Calculated properties

Calculations on MgC2 (P42/mnm) with DD-RSH-CAM yield a computed width of the largest electronic gap close to E_F of 4.850 eV and a computed energy separation between the highest filled and lowest empty states of 4.850 eV.

With r²SCAN+rVV10, we obtain for Ga substituting for Se (site 2 of 2) in γ-InSe (R3m) (1 in 14) a substitutional energy of 3.27 eV.

With DFT-PBEsol, we obtain for a (001) film of DySe (about 12 Å thick) a vacuum work function of 2.65 eV.

Calculations on a sheet of aluminum monoselenide (P63mc) (4 layers thick) with r²SCAN+D3(BJ) yield a cleaving energy of 0.25 J/m^2.

With DFT-r2SCAN, we obtain for a neutral O interstitial in H6Cu3NiO6Cl2 (R-3m) (36-atom cell) a max. displacement of host atoms of 0.288 Å.

With DFT (LDA), we obtain for Au4Li2Pd (Immm) (remark: doubtful: it includes the strain energy of another functional's geometry) a formation energy referenced to the Immm phases of Au4Li3 and Au4Pd3 of -17.60 meV atom⁻¹.

With DFT-PBEsol, we obtain for SnAt2 (P63mc) a conduction-band effective mass of 0.18 m0.

With r²SCAN+D3(BJ), we obtain for HfZr2TiTe8 (P2/m) an E_f of -0.98 eV per atom.

Calculations on CaZnSn (Pnma) with AM05 (remark: doubtful: it includes the strain energy of another functional's geometry) yield an E_f of -0.47 eV per atom.

Calculations on ScRhCuSi2 (I-4m2) with DFT-PBEsol yield a volume per atom of 14.7 A^3/atom.

Calculations on a neutral Hf vacancy in HfFePd6 (P63/mmc) (32-atom cell) with MS-B86bl yield an electronic DOS in a window of about ±0.4 eV centered on the Fermi energy of 0.755 states/eV per atom, a spin polarization near the Fermi level of -14.91 %, a cell spin magnetic moment of 17.33 μ_B and a highest spin magnetic moment among all atomic sites of 3.520 μ_B.

With TPSS, we obtain for Ag2SeS3 (Cc) a hole effective mass (harmonic mean over directions) of 0.896 m0.